Simulation summary

With r2SCAN+U, we obtain for RbNi₂CoO₆ (rubidium nickel cobalt oxide) [P-31m] (temperature: 300) a free path beyond which half of the heat is carried at 300 K by the Boltzmann equation in r2SCAN+U of 49.1 nm.